DFT results

Q: What does HISS give for an O vacancy near the interface of HfO2/SiO2 on Si(001) (3.5 Å into the amorphous HfO2 from interface 2, the first interface of SiO2 with HfO2, at a site bonded to 3 Hf, Fermi level at the VBM of Si, against O2 molecules) (remark: one site in one model; not checked against measurements)?
A: The ΔE_f, charge state 0 is 6.88 eV.

Task: estimate the HSE06 (relaxed in HSE06) result for self-trapped holes (a peroxide at charge +2) in amorphous In-Ga oxide (In:Ga = 1:1) (on atoms within a few Å of an O site at the top of the valence band, originally bonded to Ga at 1.91 Å, In at 2.04 Å, In at 2.13 Å, Fermi level at the conduction band minimum, against the perfect film) (remark: a learned potential made the glass; not checked against measurements, and a related check on crystals missed; one site in one model).
Answer: ΔE_f (charge +2) 3.96 eV and ΔE_f (charge +1) 2.10 eV

Q: What does DFT-r2SCAN give for N on O's site in amorphous InGaZnO4 (cooled at 3 K/ps) (at an O site originally bonded to Ga at 1.84 Å, Ga at 1.86 Å, In at 2.20 Å, Fermi level at the conduction band minimum, against ½N2 and ½O2) (remark: a learned potential made the glass; not checked against measurements, and a related check on crystals missed; one site in one model)?
A: The ΔE_f (charge -1) is 3.60 eV.

Task: estimate the RPBE//rev-vdW-DF2 result for CH3C(O)2CHC(CH3)O adsorbed on Ru(10-15) (remark: the same calculation in rev-vdW-DF2 missed its lab check).
Answer: reaction energy to form it from the gases CH4, H2O and H2 6.28 eV